Computed values

NiRu3Co2 [Amm2] by MGGAC → net moment 0.69 μB per atom
orthorhombic Ce2Cu2AlGa5 [Amm2] by PET-OMat-S (machine-learned potential) (remark: without LO-TO splitting) → top optical phonon 338 cm⁻¹
Ba4W2SO7 [C2/m] by DFT (PBEsol) → elastic Debye temperature 329.0 K
Hg4ZnSeTe4 [I-4m2] by DFT (PBEsol) → energy of formation -0.20 eV per atom